DFT results

r2SCAN+D3(BJ) run on C3H3BrN2O3 (P21/m), +1% biaxial strain in the (100) plane, other dimensions held finished: energy relative to the unstrained cell = 0.241 meV/atom, mean in-plane stress, positive in tension = 0.320 GPa